First-principles data

| crystal | case | theory | remark | strain energy relative to the stress-free cell [meV per formula unit] | mean in-plane stress (positive if tensile) [GPa] |
|---|---|---|---|---|---|
| rutile modification of TiO2 | (100) film at +3% biaxial strain, space group Pnn2 | LDA | not checked against measurements | 55.5 | 9.2 |